InS (space group R-3m) by an independent-particle absorption spectrum (r2SCAN+rVV10, shifted to HSE06's gap) -> computed absorption onset offset E_onset − Eg 0.07 eV, birefringence value (Δn) at λ = 589 nm 0.239, refractive index at 589 nm 2.76
Ga3Ge2As3H4Cl4 (space group P3m1, trigonal) by an independent-particle absorption spectrum (r2SCAN, shifted to HSE06's gap) -> computed absorption onset offset E_onset − Eg 0.00 eV, birefringence value (Δn) at λ = 589 nm 0.699, refractive index at 589 nm 2.60
Y3Zr9Pt9Au3Sb16 (space group R3) by an independent-particle absorption spectrum (r2SCAN, shifted to HSE06's gap) -> computed absorption onset offset E_onset − Eg 0.26 eV, birefringence value (Δn) at λ = 589 nm 0.437, refractive index at 589 nm 5.23
CuScO3 (space group Pnma) by r2SCAN+U+rVV10 -> computed absorption onset offset E_onset − Eg 0.04 eV